Simulation summary

Q: What does r2SCAN with HSE06's shift give for amorphous Hf87Al13 oxide (remark: a learned potential made the glass)?
A: The computed Tauc bandgap E_g is 5.55 eV and the refractive index at 633 nm is 2.044.